Calculated properties

Calculations on SiH2Cl adsorbed on Mo(110) with rev-vdW-DF2 (remark: this method missed its lab check; some starts fell apart, so it may be short-lived) yield an E_f [SiH4(g)/HCl(g)/H2(g) reference] of -2.97 eV.
Calculations on chain-C6 adsorbed on Ru(0001) (chain-C6: a chain of bare carbon atoms) with RPBE//rev-vdW-DF2 (remark: the same calculation in rev-vdW-DF2 missed its lab check) yield a formation energy w.r.t. CH4(g) + H2(g) of 11.02 eV.
Calculations on Ni(CH2CHCH2)Cp adsorbed on Ni-terminated δ-Ni2Si(100) (axes b < a < c) with r2SCAN+rVV10//rev-vdW-DF2 (remark: the same calculation in rev-vdW-DF2 missed its lab check) yield a formation energy (against Ni(CH2CHCH2)Cp(g)) of -3.56 eV and an energy of formation from Ni(s), CH4(g) and H2(g) of 7.34 eV.
With HSE06, we obtain for N on O's site in amorphous In-Ga-Zn oxide (In:Ga:Zn = 1:1:2) (at an O site originally bonded to Ga at 1.80 Å, Ga at 1.88 Å, Zn at 1.96 Å, Fermi level at the conduction band minimum, against ½N2 and ½O2) (remark: a learned potential made the glass; not checked against measurements, and a related check on crystals missed; one site in one model) a formation energy in charge state +1 of 5.81 eV and a formation energy in charge state -1 of 3.45 eV.
With r2SCAN+rVV10//rev-vdW-DF2, we obtain for adsorbed CCCC(CF)O on Al-terminated θ-CuAl2(001) (remark: the same calculation in rev-vdW-DF2 missed its lab check; the surface itself rearranges) a formation energy referenced to gas-phase CH4, H2O, HF and H2 of 9.08 eV.
Calculations on interstitial O in amorphous In-Ga-Zn oxide (In:Ga:Zn = 1:3:6) (at a site where it rests at charge 0 as a peroxide ion, with O bonded to Ga at 1.92 Å, Zn at 2.23 Å, and O bonded to Ga at 1.92 Å, Ga at 1.94 Å, Fermi level at the conduction band minimum, against ½O2) with HISS (remark: a learned potential made the glass; not checked against measurements, and a related check on crystals missed; a single hole may be bound too weakly; one site in one model; a lower form of another sort isn't counted) yield a formation energy in charge state -1 of 0.07 eV.
Calculations on a C vacancy near the interface of SiO2 on 4H-SiC(11-20) (0.8 Å into the 4H-SiC from interface 2, at a site bonded to 1 O + 3 Si, Fermi level at the VBM of 4H-SiC, against graphite) with r²SCAN (remark: one site in one model; a charge may be bound only by the small cell; an unsure charge correction; not checked against measurements) yield a defect formation energy in charge state -3 of 6.80 eV.
Calculations on Rh(111) with adsorbed Al(CH3)3F with rev-vdW-DF2 (remark: this method missed its lab check; a bond is so stretched that an adsorbate may be little more than its pieces; a pose with a barely broken bond is lower; some starts fell apart, so it may be short-lived) yield a formation energy taking Al(s), CH4(g), HF(g) and H2(g) as the reference states of -0.22 eV.
Calculations on TiCl2 on the Si-terminated C49-TiSi2(021) surface (a < c < b) with r2SCAN+rVV10//rev-vdW-DF2 (remark: the same calculation in rev-vdW-DF2 missed its lab check) yield an energy of formation from Ti(s), HCl(g) and H2(g) of -4.05 eV.
Calculations on an interstitial N2 molecule in amorphous In-Ga-Zn oxide (In:Ga:Zn = 4:1:1) (vs. gas-phase N2, Fermi level set to the CB edge, site by a void, relaxed structure for q = 0: N2 molecule, r(N–In) = 2.43 Å at one end, no N–metal bond at the other) with DD-PBE0 (remark: a learned potential made the glass; not checked against measurements; without dispersion; one site in one model) yield a formation energy in charge state 0 of 1.44 eV.
Calculations on fluorine interstitial (F_i) in amorphous InGaZnO4 (at a site where it rests at charge -1 as a fluoride ion, with F bonded to Ga at 2.02 Å, In at 2.22 Å, Zn at 2.29 Å, Fermi level at the conduction band minimum, against ½F2) with HSE06 (relaxed in HSE06) (remark: a learned potential made the glass; not checked against measurements; one site in one model) yield a formation energy in charge state -1 of -2.74 eV.
With optB88-vdW//rev-vdW-DF2, we obtain for SiClN(C(CH3)(NCH3))(CH3)* on CoSi(100) (Co/Si termination) (remark: the same calculation in rev-vdW-DF2 missed its lab check) an E_f vs. CH4(g), NH3(g), SiH4(g), HCl(g) and H2(g) of 1.21 eV.
Calculations on Mo(NH3)F2 on β-Mo2N(001) with both Mo and N atoms in the terminating layer with RPBE//rev-vdW-DF2 (remark: the same calculation in rev-vdW-DF2 missed its lab check) yield a formation energy taking Mo(s), HF(g), NH3(g) and H2(g) as the reference states of -2.01 eV.
Calculations on V_O near the Al2O3/Ge(001) interface (1.4 Å into the amorphous Al2O3 from interface 1, the upper (001) face of Ge against Al2O3, at a site bonded to 1 Al + 1 Ge, Fermi level at the VBM of Ge, against O2 molecules) with r²SCAN (remark: one site in one model; includes a wider rearrangement of the stack; the carrier is trapped on other atoms nearby; not checked against measurements) yield a defect formation energy in charge state +1 of 3.04 eV.
With HSE06, we obtain for interstitial H in amorphous In-Ga-Zn oxide (In:Ga:Zn = 2:3:1) (mean over 3 sites with 1 Ga around the site, Fermi level at the conduction band minimum, against ½H2) (remark: a learned potential made the glass; not checked against measurements) a formation energy in charge state -1 (hydride configurations only for charge -1) of 1.23 eV.
With DD-PBE0, we obtain for interstitial oxygen in amorphous indium zinc oxide (In:Zn = 1:3) (at a site where it rests at charge 0 as a peroxide ion, with O bonded to Zn at 1.94 Å, Zn at 2.08 Å, Zn at 2.15 Å, and O bonded to Zn at 1.99 Å, Zn at 2.14 Å, Zn at 2.29 Å, Fermi level at the conduction band minimum, against ½O2) (remark: a learned potential made the glass; not checked against measurements, and a related check on crystals missed; one site in one model; includes a lasting rearrangement of the glass) a formation energy in charge state -2 of -0.86 eV.